First-principles data

## Rh-on-Rh(111) thermal ALD (Rh(C5H5)(C2H4)2 → O$_2$ → CH$_3$OH), doses: 10 Pa for 2 s then 100 Pa for 10 s then 100 Pa for 10 s, with 5 s purges
a mean-field microkinetic model on RPBE//rev-vdW-DF2 (worse than guessing on published processes) results
remark: this model missed its lab check; depends on steps whose barriers are unknown; the model has no sink for the precursor's carbon, so any that stays limits growth; etching; that may be false, as this functional puts deposition too far uphill; the outcome rests on a by-product's vapour pressure, which is very unsure; etching may be this functional's error
net GPC (Rh, 400 °C): -1.5 atoms/nm²

## thermal ALD of RhSi on Si-terminated MnP-type RhSi(011) (axes b < a < c) from Rh(acac)(CO)2, then SiH3N(CH3)2, doses: 10 Pa for 2 s then 100 Pa for 10 s, with 5 s purges, acac: acetylacetonate
a mean-field microkinetic model on r²SCAN+rVV10//rev-vdW-DF2 (worse than guessing on published processes) results
remark: this model missed its lab check; growth from the precursor alone may be false; the precursor already loosens a ligand as it lands; the model has no sink for the precursor's carbon, so any that stays limits growth; saturation is unsure, as dense layers rebuild the surface; no growth of RhSi, with solid SiO2 favoured; that may be false, as this functional puts deposition too far uphill
net GPC (Rh, 300 °C): 0.00 atoms/nm²
net GPC (Si, 300 °C): 0.00 atoms/nm²
net GPC (Rh, 400 °C): 0.00 atoms/nm²
net GPC (Si, 400 °C): 0.00 atoms/nm²